r²SCAN run on Ag5Al in Cmmm, (010) surface, 6.0 Å thick layer (remark: doubtful) finished: work function φ = 4.28 eV